{"formula": "the reaction Ti(C2H5)Br3* + H* → TiBr3* + C2H6* on Al-terminated γ-TiAl(110)", "xc": "r²SCAN+rVV10//rev-vdW-DF2", "remark": "this method puts whole depositions too far uphill; the energy of spin polarization is rev-vdW-DF2's; the slab's lower magnetic state isn't used", "energy change of the surface reaction, each species adsorbed on its own [eV]": 0.22}
{"formula": "the reaction SiCl* → Cl* + Si* on Si-terminated tetragonal WSi2(112)", "xc": "RPBE//rev-vdW-DF2", "remark": "not checked against measurements", "energy change of the surface reaction, each species adsorbed on its own [eV]": -0.59}
{"formula": "the reaction Rh(acac)2* + O* → Rh(acac)* + CH3C(O)2CHC(CH3)O* on Rh(111)", "case": "acac: acetylacetonate", "xc": "optB88-vdW//rev-vdW-DF2", "remark": "this method puts whole depositions too far uphill", "energy change of the surface reaction, each species adsorbed on its own [eV]": 1.65}
{"formula": "Co (0001), bare", "case": "reaction Ru(tmm)(CO)3 → Ru(tmm)(CO)2* + CO* (Ru(tmm)(CO)3 = tricarbonyl(trimethylenemethane)ruthenium) at a full inhibitor layer of (dimethylamino)trimethylsilane (bound by SiMe3(NMe2) → SiC5H14N* + ½ H2; 2.0 per nm²), 1.47 nm² cell", "xc": "optB88-vdW//r²SCAN+rVV10", "remark": "not checked against measurements; the inhibitors move aside, over an unknown barrier", "ΔEr for forming the adsorbed products from the non-interacting reactants [eV]": -2.01}
{"formula": "reaction Ta(N(CH3)2)N* + H* → TaN* + HN(CH3)2* on N-terminated ε-TaN(10-11)", "xc": "r²SCAN+rVV10//rev-vdW-DF2", "remark": "this method puts whole depositions too far uphill", "energy change of the surface reaction, each species adsorbed on its own [eV]": 1.14}
{"formula": "dissociation of adsorbed SiF3N(CH3)2 into SiF2N(CH3)2* and F* on Si-terminated t-MoSi2(112) (tetragonal)", "xc": "rev-vdW-DF2", "remark": "not checked against measurements", "energy change of the surface reaction, each species adsorbed on its own [eV]": -1.07}
{"formula": "4H-SiC (0001) surface with all dangling bonds capped by H", "case": "reaction H* + H* → H2(g) (recombinative desorption) at two neighbouring top atoms (Si-H and Si-H), 0.98 nm² cell", "xc": "HSE06-D3(BJ)//r²SCAN+rVV10", "remark": "not checked against measurements", "ΔE_rxn (separated products) [eV]": 3.36}
{"formula": "reaction Ni(CH2CHCH2)(Cp)* + H* → Ni(CH2CHCH2)* + CpH* on Si-terminated NiSi2(111)", "xc": "r²SCAN+rVV10//rev-vdW-DF2", "remark": "this method puts whole depositions too far uphill", "energy change of the surface reaction, each species adsorbed on its own [eV]": -1.62}
{"formula": "NH* dissociation to H* and N* on δ-Ni2Si(100) with Ni termination (indexed with b < a < c)", "xc": "rev-vdW-DF2", "remark": "not checked against measurements", "energy change of the surface reaction, each species adsorbed on its own [eV]": 0.55}
{"formula": "Ru(0001) bearing 6.0 terrace Cl per nm²", "case": "etch step *RuO + *Cl → RuOCl(g) (the Ru is an adatom, and takes Cl from the terrace), 1.01 nm² cell", "xc": "r²SCAN+rVV10", "remark": "not checked against measurements; other bonds change too; the product is barely a minimum", "reaction energy with the adsorbed products as the final state [eV]": -0.04}
{"formula": "the reaction Al(N(CH3)2)2* + CoCl2* → Al(N(CH3)2)2Cl* + CoCl* on Al/Co-terminated CoAl(110)", "xc": "r²SCAN+rVV10//rev-vdW-DF2", "remark": "this method puts whole depositions too far uphill; the energy of spin polarization is rev-vdW-DF2's; the program warned about an electronic state; the slab's lower magnetic state isn't used", "energy change of the surface reaction, each species adsorbed on its own [eV]": -0.35}
{"formula": "elementary step cyclo[C(CCH2)CCCHCH]_ads → CH2CC(C)CHCHC_ads at the Ni/Si-terminated NiSi(111) surface", "xc": "RPBE//rev-vdW-DF2", "remark": "not checked against measurements", "energy change of the surface reaction, each species adsorbed on its own [eV]": 1.26}